Formula  Space group  Theory  Result
Mg5PdPt6  #71  DFT-r2SCAN  D(EF) with spin-orbit interaction 0.32 per eV per atom
La2NiPt  #38  DFT-r2SCAN  D(EF) with spin-orbit interaction 0.74 per eV per atom; cohesion energy calculated with SO coupling 5.10 eV atom⁻¹
Au8Zn2Sb  C2/m  DFT-r2SCAN  D(EF) with spin-orbit interaction 0.27 per eV per atom
Ir2MoAl  P4/mmm  DFT-r2SCAN  D(EF) with spin-orbit interaction 0.24 per eV per atom